Relaxed structures from a DFT study of a Ga vacancy near the interface of SiO2 on GaN(1-100)

They can include metastable forms and reference structures, such as a clean host or a free molecule. Learned potentials proposed many of the starting structures, and made any amorphous part.

A periodic cell (Ga79H4N80O70Si35, net moment 1 μB), relaxed in r2SCAN:
268
Lattice="12.7344 0 0 0 10.3688 0 -0.7418 0.9081 25.2844" pbc="T T T"
N 10.958 5.459 0.325
N 7.745 4.519 0.65
N 4.572 4.781 0.626
Ga 1.403 8.024 0.592
N 10.833 9.685 0.581
N 1.483 9.992 0.561
Ga 1.358 2.734 0.693
N 1.42 4.688 0.658
Ga 7.704 2.591 0.788
Ga 4.586 2.826 0.793
Ga 7.692 7.911 0.804
Ga 4.542 8.007 0.824
N 4.627 9.961 0.819
Ga 10.914 7.634 0.939
N 7.689 9.884 0.917
O 10.221 2.849 1.092
Ga 12.495 0.195 1.437
Ga 9.411 5.201 1.511
Ga 12.533 5.378 1.452
Ga 9.384 0.093 1.647
N 12.608 2.064 1.64
Ga 6.18 5.347 1.648
Ga 2.968 5.428 1.598
N 12.643 7.348 1.649
Ga 2.979 0.243 1.685
N 3 2.186 1.668
N 6.106 7.286 1.741
N 2.911 7.373 1.671
Ga 6.149 0.202 1.839
N 6.146 2.143 1.793
N 9.338 2.062 1.803
N 9.241 7.217 1.758
N 12.499 4.74 3.329
Ga 12.491 2.765 3.378
N 9.346 4.704 3.419
N 2.966 4.764 3.433
N 12.507 9.926 3.361
Ga 2.953 2.805 3.492
N 6.154 4.741 3.487
Ga 9.314 7.936 3.537
Ga 2.928 7.981 3.504
Ga 12.55 7.985 3.47
N 2.953 9.938 3.491
N 9.345 9.898 3.502
Ga 6.155 2.795 3.583
Ga 9.336 2.777 3.599
Ga 6.133 7.944 3.561
N 6.138 9.896 3.613
Ga 1.341 5.38 4.334
Ga 10.946 5.371 4.334
Ga 1.332 0.226 4.352
Ga 10.957 0.186 4.369
N 10.952 2.138 4.418
N 1.354 2.174 4.392
N 4.539 2.16 4.439
Ga 4.541 5.394 4.396
Ga 7.768 5.375 4.384
N 1.361 7.332 4.437
N 4.516 7.339 4.444
N 10.952 7.325 4.401
Ga 4.525 0.206 4.453
Ga 7.763 0.178 4.451
N 7.742 2.131 4.478
N 7.731 7.318 4.467
Ga 1.358 2.802 6.216
Ga 10.939 2.796 6.238
N 7.754 4.747 6.233
N 1.357 4.758 6.192
N 4.553 4.758 6.236
N 10.933 4.752 6.197
Ga 10.95 7.974 6.242
N 1.359 9.942 6.204
N 10.941 9.927 6.219
Ga 4.546 2.804 6.261
Ga 7.748 2.795 6.29
Ga 1.368 7.987 6.261
Ga 4.531 7.983 6.278
Ga 7.741 7.973 6.289
N 4.535 9.934 6.272
N 7.751 9.923 6.279
N 2.947 2.166 7.147
Ga 2.943 5.401 7.134
Ga 9.352 5.388 7.149
Ga 12.513 5.397 7.143
Ga 12.52 10.575 7.149
N 6.146 2.162 7.175
N 9.349 2.162 7.186
N 12.514 2.16 7.159
Ga 6.155 5.395 7.151
N -0.204 7.349 7.211
N 6.129 7.345 7.186
N 9.359 7.34 7.166
N 2.944 7.353 7.217
Ga 2.936 10.582 7.156
Ga 6.14 10.575 7.161
Ga 9.357 10.574 7.154
Ga -0.231 2.813 8.979
Ga 2.954 2.814 8.965
Ga 6.153 2.817 8.997
Ga 9.335 2.811 9.021
N -0.225 4.769 8.989
N 2.947 4.771 8.971
N 6.16 4.769 8.995
N 9.346 4.761 8.996
Ga 6.131 7.993 9.017
Ga 9.365 7.993 8.991
N -0.212 9.943 8.987
N 2.948 9.948 8.989
N 6.136 9.942 8.987
N 9.345 9.948 8.989
Ga -0.186 7.995 9.057
Ga 2.948 8.004 9.064
N 1.362 2.159 9.862
N 4.555 2.166 9.872
N 10.926 2.181 9.941
Ga 1.364 5.436 9.907
Ga 4.547 5.422 9.876
Ga 7.76 5.387 9.931
Ga 10.925 5.394 9.943
N 7.757 7.339 9.865
Ga 1.371 10.564 9.93
Ga 4.541 10.575 9.907
Ga 7.73 10.606 9.872
Ga 10.939 10.591 9.902
N 7.732 2.193 9.955
N 10.948 7.347 9.952
N 4.54 7.372 9.992
N 1.393 7.381 10.084
Ga 1.368 2.86 11.635
Ga 7.768 8.025 11.645
Ga 4.541 2.836 11.665
N 1.357 4.823 11.721
N 4.55 4.793 11.682
N 4.524 9.948 11.731
N 10.942 9.943 11.719
N 7.714 9.969 11.673
Ga 7.705 2.822 11.815
Ga 10.931 2.838 11.773
N 7.778 4.765 11.796
N 10.903 4.785 11.796
Ga 10.955 7.996 11.767
N 1.379 9.922 11.755
Ga 4.568 8.014 11.851
Ga 1.407 8.003 12.012
N 2.939 2.218 12.522
N -0.176 2.139 12.611
N 9.329 2.138 12.644
Ga 6.138 5.373 12.648
N 6.247 7.328 12.617
N 9.319 7.419 12.646
Ga 9.32 10.573 12.589
N 6.08 2.134 12.726
Ga -0.221 5.364 12.747
Ga 2.976 5.405 12.668
Ga -0.21 10.542 12.681
Ga 6.128 10.54 12.664
Ga 2.95 10.606 12.717
Ga 9.34 5.44 12.788
N -0.245 7.319 12.907
N 3.099 7.367 13.119
H 9.362 2.407 13.629
Si 0.02 2.756 14.24
Si 2.877 2.85 14.166
O 2.866 4.439 14.17
O 5.957 4.413 14.18
O 6.103 9.539 14.194
O 9.165 9.769 14.19
H 2.864 10.271 14.192
Si 5.737 2.838 14.325
O -0.188 4.341 14.252
Si 6.378 7.965 14.261
Si 9.223 8.174 14.255
O -0.237 9.627 14.264
Si 12.154 8.084 14.507
O 9.496 5.075 14.567
O 1.488 2.278 14.776
O 4.258 2.34 14.823
Si 3.636 7.505 14.895
O 7.835 7.594 14.895
O 10.613 7.753 14.944
O 5.212 7.093 14.965
O 11.604 1.96 15.058
O 6.667 2.189 15.441
O 0.195 7.416 15.749
O 3.693 8.948 15.691
O 2.856 6.479 15.863
Si 9.366 4.799 16.142
O 7.887 4.248 16.465
Si 11.374 2.392 16.595
O 10.398 3.649 16.621
Si 7.29 2.803 16.791
O 8.351 1.653 17.091
O 0.077 2.815 17.187
O 9.6 5.988 17.214
Si 3.909 9.221 17.292
Si 0.135 7.648 17.363
O 10.826 1.173 17.506
Si 2.8 6.469 17.493
O 0.466 9.22 17.557
O 2.833 10.376 17.671
O 1.255 6.63 17.952
O 3.615 7.78 17.986
O 5.304 9.666 18.015
O 6.341 3.01 18.063
Si 9.38 1.264 18.231
O 3.482 5.172 18.167
O 11.496 7.399 18.15
Si 1.463 10.075 18.484
Si 10.119 6.675 18.572
Si 0.46 2.605 18.74
O 8.941 10.227 18.807
O 0.797 1.056 19.026
O 1.709 3.514 19.038
O 8.96 7.682 19.066
Si 3.154 4.074 19.32
O 9.407 2.444 19.357
O 4.198 2.859 19.373
Si 5.78 2.605 19.509
Si 5.632 9.895 19.614
O 11.988 3.152 19.654
O 1.837 9.116 19.712
O 6.064 1.063 19.84
Si 8.551 9.042 19.805
O 10.42 5.76 19.896
O 6.946 9.038 20.074
Si 10.663 2.611 20.381
O 4.317 9.609 20.543
O 11.036 1.077 20.75
O 6.447 3.454 20.722
O 3.138 4.699 20.798
Si 2.926 8.799 20.844
O 3.35 7.257 20.87
O 9.482 9.271 21.134
O 8.179 5.406 21.175
Si 9.796 5.278 21.315
O 5.488 5.824 21.286
O 10.235 3.709 21.505
Si 3.878 5.907 21.529
Si 6.723 4.803 21.557
Si 10.801 10.111 21.609
O 12.065 9.084 21.696
O 2.063 9.073 22.182
O 10.338 6.152 22.63
Si 0.568 9.289 22.769
O 3.415 5.801 23.089
O 10.532 10.778 23.066
O 0.354 10.875 23.09
O 6.763 4.608 23.18
O 2.668 0.901 23.821
O 8.178 6.7 23.845
O 8.11 10.508 23.809
O 5.451 10.998 23.879
Si 9.771 6.829 24.01
O 5.588 6.728 24.105
O 0.375 8.421 24.126
Si 1.129 1.28 24.249
Si 6.899 5.828 24.232
O 9.942 8.525 24.195
Si 9.636 10.193 24.218
O 0.826 2.841 24.35
Si 4.003 6.575 24.371
Si 6.916 0.962 24.532
Si 4.072 1.256 24.501
O 4.218 2.85 24.549
O 3.454 8.061 24.534
O 7.282 2.512 24.591
H 6.889 8.552 24.602
H 0.703 5.91 24.969

A periodic cell (Ga79H4N80O70Si35, net moment 1 μB), relaxed in r2SCAN:
268
Lattice="12.7344 0 0 0 10.3688 0 -0.7418 0.9081 25.2844" pbc="T T T"
Ga 10.115 2.769 0.143
N 10.757 4.642 0.344
Ga 1.448 2.818 0.6
N 1.367 4.754 0.637
N 4.532 4.928 0.636
Ga 10.928 7.889 0.646
Ga 1.395 8.028 0.589
N 10.924 9.842 0.641
N 1.535 10.021 0.559
Ga 7.744 8.071 0.659
Ga 4.581 3.007 0.785
N 7.649 4.676 0.766
Ga 4.569 8.122 0.784
N 4.697 10.09 0.783
N 7.796 10.08 0.92
Ga 12.414 5.344 1.431
Ga 12.569 0.182 1.466
Ga 9.233 5.362 1.535
Ga 2.938 5.519 1.594
Ga 6.181 5.476 1.645
N 9.328 7.336 1.626
N 12.544 7.318 1.567
Ga 3.037 0.308 1.665
N 0.016 2.095 1.697
N 2.988 2.262 1.673
N 6.163 7.445 1.678
N 2.929 7.458 1.657
Ga 9.451 0.152 1.772
Ga 6.225 0.297 1.821
N 9.784 2.037 1.872
N 5.953 2.206 1.873
N 12.489 4.775 3.337
N 2.96 4.829 3.427
N 9.34 4.794 3.428
Ga 12.531 7.981 3.405
N 12.55 9.949 3.365
Ga 12.516 2.833 3.469
Ga 2.973 2.873 3.495
Ga 9.37 2.863 3.529
N 6.14 4.85 3.504
Ga 2.947 8.047 3.489
Ga 6.164 8.028 3.516
Ga 9.353 7.957 3.472
N 2.993 10.006 3.477
Ga 6.191 2.921 3.596
N 9.38 9.905 3.57
N 6.174 9.98 3.599
Ga 1.345 5.436 4.329
Ga 10.938 5.419 4.346
Ga 1.372 0.247 4.358
Ga 10.991 0.217 4.392
Ga 4.563 0.274 4.443
N 1.379 2.207 4.394
N 4.56 2.23 4.436
N 7.789 2.202 4.431
N 10.97 2.18 4.432
Ga 7.76 5.444 4.396
Ga 4.538 5.469 4.399
N 1.362 7.385 4.402
N 4.541 7.413 4.418
N 7.759 7.382 4.427
N 10.965 7.361 4.391
Ga 7.791 0.238 4.453
Ga 1.372 2.842 6.229
N 1.361 4.797 6.185
N 4.554 4.809 6.237
N 7.761 4.793 6.235
N 10.938 4.788 6.203
Ga 1.373 8.021 6.242
Ga 10.962 8.009 6.233
N 1.379 9.977 6.205
N 10.966 9.963 6.234
Ga 7.774 2.842 6.268
Ga 10.946 2.835 6.255
Ga 4.562 2.858 6.263
Ga 4.548 8.033 6.261
Ga 7.761 8.022 6.26
N 4.555 9.984 6.261
N 7.767 9.974 6.278
N 2.963 2.202 7.142
Ga 2.949 5.441 7.136
Ga 6.162 5.437 7.149
Ga 12.518 5.43 7.147
N -0.206 2.193 7.162
N 6.168 2.205 7.157
N 9.359 2.195 7.185
Ga 9.357 5.427 7.154
N -0.193 7.381 7.203
N 2.955 7.393 7.197
N 6.148 7.388 7.166
N 9.369 7.378 7.157
Ga -0.192 10.606 7.161
Ga 2.957 10.615 7.156
Ga 6.156 10.617 7.16
Ga 9.373 10.607 7.16
Ga -0.221 2.837 8.987
Ga 2.964 2.84 8.967
Ga 6.167 2.845 8.99
Ga 9.343 2.836 9.025
N -0.221 4.793 8.991
N 2.951 4.798 8.968
N 6.168 4.797 8.989
N 9.353 4.786 8.997
Ga 6.142 8.02 9.006
Ga 9.373 8.018 8.989
N -0.199 9.965 8.994
N 2.958 9.973 8.987
N 6.146 9.97 8.982
N 9.357 9.973 8.992
Ga -0.177 8.017 9.058
Ga 2.955 8.027 9.056
N 1.374 2.176 9.86
N 4.568 2.186 9.864
N 10.934 2.199 9.943
Ga 4.556 5.442 9.874
Ga 7.766 5.408 9.933
Ga 1.368 5.455 9.909
N 7.764 7.361 9.859
Ga 1.383 10.58 9.94
Ga 4.551 10.595 9.908
Ga 7.739 10.624 9.876
Ga 10.95 10.608 9.914
N 7.74 2.212 9.951
Ga 10.929 5.413 9.951
N 4.548 7.392 9.981
N 10.954 7.367 9.952
N 1.402 7.399 10.082
Ga 1.375 2.867 11.638
Ga 7.77 8.033 11.646
Ga 4.55 2.844 11.664
N 1.355 4.829 11.718
N 4.558 4.801 11.677
N 4.529 9.957 11.728
N 7.72 9.978 11.675
N 10.948 9.951 11.729
Ga 7.71 2.833 11.815
Ga 10.939 2.846 11.781
N 7.781 4.774 11.792
N 10.903 4.794 11.803
Ga 4.57 8.022 11.849
Ga 10.957 8.002 11.776
N 1.385 9.93 11.765
Ga 1.41 8.009 12.021
N 2.948 2.224 12.521
N -0.165 2.143 12.613
N 9.335 2.146 12.645
N 6.247 7.332 12.612
Ga 9.324 10.581 12.597
N 6.087 2.137 12.723
Ga 2.979 5.409 12.653
Ga 6.143 5.375 12.653
N 9.318 7.418 12.651
Ga -0.203 10.541 12.701
Ga 6.132 10.543 12.668
Ga 2.96 10.612 12.725
Ga -0.218 5.365 12.754
Ga 9.335 5.436 12.806
N -0.245 7.317 12.914
N 3.096 7.36 13.115
H 9.362 2.423 13.628
Si 0.029 2.756 14.247
Si 2.888 2.861 14.164
O 2.875 4.447 14.155
O 5.988 4.405 14.184
O 6.088 9.534 14.193
O 9.162 9.771 14.194
H 2.89 10.279 14.201
Si 5.753 2.833 14.33
O -0.202 4.337 14.258
Si 6.367 7.962 14.26
Si 9.215 8.175 14.26
O -0.226 9.607 14.279
Si 12.148 8.067 14.524
O 9.429 5.011 14.578
O 1.501 2.297 14.786
O 4.267 2.353 14.823
Si 3.626 7.461 14.9
O 7.826 7.596 14.894
O 10.601 7.744 14.946
O 11.639 1.915 15.048
O 5.208 7.069 14.952
O 6.663 2.139 15.434
O 3.67 8.901 15.687
O 0.158 7.368 15.769
O 2.856 6.424 15.868
Si 9.328 4.697 16.152
O 7.872 4.124 16.526
Si 11.343 2.284 16.59
O 10.35 3.524 16.589
Si 7.244 2.687 16.836
O 8.215 1.459 17.161
O 9.593 5.876 17.222
O 0.004 2.72 17.263
Si 3.882 9.156 17.292
O 10.755 1.021 17.402
Si 0.084 7.566 17.392
Si 2.781 6.401 17.503
O 0.377 9.146 17.593
O 2.779 10.287 17.659
O 1.236 6.571 17.951
O 3.613 7.707 17.98
O 5.281 9.614 17.995
O 6.263 2.94 18.078
Si 9.344 1.06 18.2
O 3.416 5.092 18.203
O 11.47 7.25 18.208
Si 1.419 9.983 18.489
Si 10.091 6.509 18.617
Si 0.403 2.504 18.813
O 9.04 10 18.808
O 0.787 0.963 19.063
O 1.611 3.472 19.118
O 8.921 7.488 19.138
O 9.392 2.214 19.336
O 4.109 2.765 19.377
Si 3.08 4.001 19.367
Si 5.697 2.531 19.527
Si 5.627 9.82 19.595
O 1.814 9.012 19.693
O 6.027 0.993 19.838
O 11.92 2.929 19.765
Si 8.555 8.879 19.846
O 10.358 5.539 19.912
O 6.941 8.965 20.049
Si 10.573 2.37 20.437
O 4.314 9.513 20.515
O 6.32 3.378 20.762
O 3.291 7.168 20.815
Si 2.918 8.721 20.814
O 3.11 4.611 20.855
O 10.888 0.888 20.968
O 8.096 5.26 21.211
O 9.44 9.061 21.213
Si 9.703 5.041 21.32
O 5.434 5.78 21.307
O 10.052 3.461 21.503
Si 3.827 5.861 21.548
Si 6.623 4.717 21.617
O -0.636 8.964 21.744
Si 10.74 9.868 21.778
O 2.101 9.054 22.16
O 10.309 5.756 22.676
Si 0.616 9.245 22.775
O 3.356 5.874 23.11
O 0.419 10.844 23.085
O 6.608 4.508 23.237
O 10.596 10.349 23.312
O 2.767 0.952 23.797
O 8.318 11.208 23.839
O 8.171 6.465 23.874
O 5.655 1.198 23.975
Si 9.772 6.442 24.059
O 5.593 6.727 24.072
O 0.526 8.393 24.145
Si 1.203 1.279 24.216
Si 9.884 1.012 24.283
O 0.863 2.838 24.317
Si 6.821 5.713 24.338
O 10.335 7.898 24.345
O 10.367 2.548 24.378
Si 4.01 6.671 24.35
H 7.013 8.778 24.432
Si 4.123 1.481 24.498
O 4.012 3.074 24.512
O 3.527 8.184 24.492
Si 7.107 1.507 24.678
H 0.654 6.033 24.966
O 7.61 3.001 25.056

A periodic cell (Ga79H4N80O70Si35, charge +2, net moment 1 μB), relaxed in r2SCAN:
268
Lattice="12.7344 0 0 0 10.3688 0 -0.7418 0.9081 25.2844" pbc="T T T"
N 10.919 5.41 0.371
N 4.561 4.787 0.64
Ga 1.452 7.979 0.556
N 10.788 9.681 0.593
N 1.472 10.003 0.583
Ga 1.512 2.806 0.716
N 7.748 4.514 0.663
N 1.409 4.723 0.667
Ga 7.753 2.592 0.818
Ga 4.635 2.847 0.806
Ga 7.657 7.933 0.791
Ga 4.554 8.014 0.821
N 4.62 9.972 0.821
Ga 10.873 7.607 0.941
N 7.672 9.897 0.917
Ga 12.48 10.181 1.42
Ga 9.325 5.307 1.54
Ga 12.517 5.418 1.462
Ga 2.996 5.453 1.623
N 12.63 7.403 1.631
Ga 9.33 0.099 1.688
Ga 2.999 0.231 1.707
N 3.02 2.182 1.699
Ga 6.174 5.355 1.657
N 6.1 7.293 1.748
N 2.914 7.389 1.68
Ga 6.143 0.218 1.85
O 9.254 1.998 1.828
N 6.162 2.155 1.798
N 9.206 7.26 1.768
N 12.508 4.767 3.322
N 12.514 9.955 3.341
N 9.351 4.699 3.394
N 2.974 4.775 3.44
Ga 2.998 2.826 3.528
Ga 9.345 2.77 3.548
Ga 12.548 2.842 3.502
N 6.158 4.747 3.49
Ga 2.943 7.992 3.524
Ga 12.55 7.967 3.495
N 2.964 9.946 3.5
N 9.352 9.906 3.516
Ga 6.174 2.804 3.594
Ga 6.138 7.952 3.573
Ga 9.303 7.953 3.563
N 6.145 9.904 3.615
Ga 10.926 5.382 4.349
Ga 1.36 0.22 4.374
Ga 10.951 0.191 4.383
N 10.975 2.148 4.359
N 1.377 2.174 4.379
N 4.559 2.164 4.449
Ga 1.373 5.405 4.363
Ga 4.56 5.405 4.421
Ga 7.764 5.376 4.403
N 4.521 7.348 4.449
N 10.952 7.333 4.394
N 1.365 7.35 4.438
Ga 4.545 0.21 4.478
Ga 7.762 0.192 4.471
N 7.772 2.144 4.465
N 7.733 7.319 4.473
Ga 10.938 2.805 6.249
N 1.362 4.762 6.19
N 4.56 4.761 6.241
N 7.762 4.75 6.233
N 10.937 4.755 6.185
N 1.361 9.949 6.199
N 10.952 9.936 6.208
Ga 1.371 2.813 6.254
Ga 4.564 2.811 6.284
Ga 7.76 2.8 6.295
Ga 1.374 7.994 6.287
Ga 4.539 7.987 6.3
Ga 7.743 7.976 6.309
Ga 10.954 7.979 6.263
N 4.543 9.936 6.279
N 7.757 9.927 6.28
N 2.956 2.167 7.143
N 12.517 2.165 7.144
N 6.161 2.164 7.172
N 9.363 2.162 7.172
Ga 2.955 5.406 7.156
Ga 6.164 5.398 7.172
Ga 9.353 5.393 7.166
Ga 12.516 5.403 7.159
N 6.135 7.346 7.191
N 9.366 7.343 7.166
N -0.201 7.353 7.209
N 2.948 7.356 7.218
Ga -0.209 10.578 7.167
Ga 2.947 10.582 7.176
Ga 6.148 10.577 7.183
Ga 9.361 10.574 7.168
Ga -0.228 2.814 8.992
Ga 2.961 2.814 8.983
Ga 6.163 2.817 9.011
Ga 9.343 2.811 9.033
N -0.221 4.768 8.985
N 2.952 4.769 8.973
N 6.167 4.768 8.998
N 9.353 4.759 8.994
Ga 6.136 7.992 9.037
Ga 9.371 7.992 9.009
N -0.207 9.943 8.985
N 2.952 9.947 8.992
N 6.142 9.94 8.992
N 9.353 9.947 8.988
Ga -0.18 7.995 9.078
Ga 2.953 8.003 9.085
N 1.365 2.157 9.857
N 4.562 2.163 9.869
N 10.932 2.178 9.938
Ga 1.369 5.435 9.921
Ga 4.553 5.42 9.891
Ga 7.767 5.384 9.947
N 7.764 7.336 9.868
Ga 1.376 10.562 9.946
Ga 4.547 10.573 9.924
Ga 7.737 10.603 9.886
Ga 10.944 10.589 9.917
N 7.742 2.19 9.952
Ga 10.93 5.393 9.957
N 10.954 7.345 9.954
N 4.545 7.369 9.995
N 1.397 7.379 10.086
Ga 1.371 2.856 11.645
Ga 4.546 2.831 11.675
N 1.36 4.818 11.723
N 4.553 4.788 11.686
Ga 7.774 8.021 11.659
N 4.529 9.943 11.736
N 10.947 9.938 11.723
N 7.721 9.964 11.678
Ga 7.71 2.818 11.827
Ga 10.936 2.834 11.785
N 7.783 4.76 11.798
N 10.908 4.78 11.797
Ga 10.961 7.991 11.783
N 1.383 9.917 11.759
Ga 4.572 8.01 11.869
Ga 1.415 8 12.037
N 2.943 2.212 12.521
N -0.172 2.134 12.61
N 9.335 2.133 12.646
N 6.251 7.322 12.621
Ga 9.326 10.568 12.603
N 6.085 2.129 12.724
Ga 2.981 5.401 12.68
Ga 6.143 5.369 12.658
N 9.325 7.413 12.651
Ga -0.205 10.538 12.692
Ga 6.134 10.535 12.676
Ga 2.955 10.602 12.728
Ga -0.216 5.36 12.758
Ga 9.344 5.436 12.799
N -0.241 7.314 12.912
N 3.1 7.363 13.123
H 9.37 2.404 13.631
Si 0.022 2.748 14.245
Si 2.879 2.843 14.172
O 2.865 4.431 14.175
O 5.958 4.405 14.182
O 6.106 9.531 14.197
O 9.168 9.762 14.197
H 2.867 10.257 14.199
Si 5.74 2.832 14.329
O -0.184 4.332 14.254
Si 6.382 7.958 14.271
Si 9.227 8.166 14.266
O -0.231 9.619 14.268
Si 12.159 8.077 14.518
O 9.5 5.061 14.569
O 1.49 2.265 14.773
O 4.262 2.329 14.82
Si 3.639 7.503 14.909
O 7.839 7.584 14.899
O 10.618 7.743 14.949
O 5.212 7.085 14.965
O 11.601 1.951 15.053
O 6.672 2.177 15.436
O 3.699 8.946 15.699
O 0.202 7.409 15.756
O 2.858 6.476 15.874
Si 9.366 4.786 16.145
O 7.888 4.235 16.468
Si 11.374 2.381 16.592
O 10.399 3.637 16.624
Si 7.287 2.791 16.79
O 8.339 1.632 17.094
O 0.079 2.802 17.18
O 9.6 5.978 17.214
Si 3.91 9.224 17.3
Si 0.138 7.645 17.369
O 10.826 1.165 17.506
Si 2.802 6.471 17.505
O 0.465 9.219 17.561
O 2.834 10.377 17.683
O 1.257 6.63 17.965
O 3.614 7.785 18.001
O 5.307 9.673 18.02
O 6.332 3.002 18.058
Si 9.378 1.258 18.225
O 3.49 5.178 18.182
O 11.494 7.401 18.153
Si 1.46 10.076 18.486
Si 10.116 6.678 18.562
Si 0.463 2.602 18.732
O 8.957 10.228 18.83
O 0.792 1.054 19.037
O 1.709 3.513 19.037
O 8.952 7.677 19.065
O 9.404 2.446 19.347
Si 3.152 4.074 19.322
O 4.198 2.861 19.395
Si 5.779 2.605 19.506
O 11.991 3.153 19.65
Si 5.636 9.902 19.615
O 1.828 9.12 19.724
Si 8.544 9.035 19.802
O 6.069 1.068 19.857
O 10.415 5.774 19.903
O 6.944 9.039 20.084
Si 10.659 2.621 20.359
O 4.322 9.614 20.552
O 6.452 3.465 20.718
O 11.022 1.093 20.774
O 3.124 4.702 20.806
Si 2.928 8.819 20.843
O 3.325 7.272 20.923
O 9.475 9.254 21.147
O 8.173 5.424 21.212
Si 9.79 5.282 21.306
O 5.478 5.836 21.309
O 10.233 3.716 21.494
Si 3.864 5.908 21.531
Si 6.712 4.808 21.553
Si 10.789 10.107 21.589
O 12.07 9.1 21.687
O 2.075 9.141 22.193
O 10.34 6.143 22.652
Si 0.571 9.317 22.743
O 3.411 5.784 23.106
O 10.53 10.74 23.078
O 0.32 10.899 23.113
O 6.739 4.604 23.189
O 8.094 10.504 23.819
O 2.63 0.956 23.858
O 8.164 6.7 23.879
O 5.435 11.025 23.885
Si 9.755 6.795 24.02
O 0.372 8.439 24.109
Si 6.882 5.817 24.232
O 5.581 6.738 24.15
O 9.932 8.498 24.247
Si 9.613 10.165 24.203
Si 1.092 1.3 24.259
N 9.875 3.677 24.289
O 0.732 2.858 24.422
Si 3.992 6.577 24.369
Si 6.903 0.976 24.531
Si 4.058 1.282 24.505
O 3.427 8.058 24.549
O 7.3 2.516 24.615
O 4.196 2.875 24.554
H 6.876 8.566 24.592
N 10.586 2.979 24.737
H 0.687 5.915 24.966
